DFT results

When Hf2V3Al (space group P63/mmc) is calculated with DFT (PBE), the mass density is 8.87 g/cc, the E_compound − E_competing phases is 15 meV/atom, the cohesive energy Ec is 5.54 eV atom⁻¹ and the DOS at the Fermi level is 1.40 per eV per atom.
When B1 Cd1 Cs1 Se3 (space group Aem2) is calculated with HSE06 hybrid DFT, the calculated smallest valence-to-conduction band separation at the same k-point is 2.69 eV.
We ran r2SCAN meta-GGA on Cu1 Fe2 O6 Ta1 (space group R3) and found that its E_f is -1.92 eV atom⁻¹.
We ran r2SCAN+U on double perovskite Tl2NiMnO6 and found that its largest local moment is 2.77 μ_B, its μ0M is 0.53 T and its ferromagnetic stabilization energy relative to the lowest competing magnetic order is 14 meV per magnetic atom.
We ran HSE06 hybrid DFT on Al1 H4 K1 (space group P3221) and found that its calculated smallest valence-to-conduction band separation at the same k-point is 6.49 eV.
When Ca2ZrBe4Si2 (space group P-3m1) (no spin) is calculated with r2SCAN meta-GGA, the B0 is 75 GPa.
When Be1 S2 Zn1 (space group F-43m) is calculated with r2SCAN meta-GGA, the average volume per atom is 17.0 A^3/atom.
We ran r2SCAN+rVV10 on F6 Pb1 Si1 (space group R-3m) and found that its total magnetic moment per atom is 0.00 μB per atom.
When Cu1 F6 Zr1 (space group P-1) is calculated with r2SCAN meta-GGA, the mass density is 3.90 g/cc, the E_compound − E_competing phases is 44 meV/atom and the cohesive energy Ec is 5.03 eV atom⁻¹.
When O4 Rh1 V1 (space group Cmcm) is calculated with r2SCAN+U, the calculated smallest valence-to-conduction band separation at the same k-point is 1.00 eV.
We ran r2SCAN meta-GGA on Au7 Cu1 (space group R3m) and found that its average volume per atom is 17.1 A^3/atom.
When CoTcF6 (space group R-3) is calculated with r2SCAN+U, the E_f is -2.45 eV atom⁻¹.